Simulation summary

At the rVV10 level, monoclinic ordered Zr0.5Ti0.5SnSSe3 (space group Cm) shows an average bond length from Ti to its 6 closest atoms of 2.574 Å and an average bond length from Zr to its 6 closest atoms of 2.670 Å.